B2 ScAl in No. 221 / PBEsol / density 3.19 g/cm³ / energy above competing phases -44 meV/atom / states at Fermi level 0.38 per eV per atom
triclinic Gd₂Cu(SO₄)₂(TeO₃)₂ in No. 2 / r2SCAN+U (remark: the magnetic order is undecided) / magnetisation 0.61 T / lead of parallel spins over the best other order -1 meV per magnetic atom
rhombohedral BaLaMgRuO₆ in No. 146 / r2SCAN+rVV10 / formation energy -2.72 eV per atom
Ti2TcFe in Fm-3m / r2SCAN / shear modulus 78 GPa / Young's modulus 203 GPa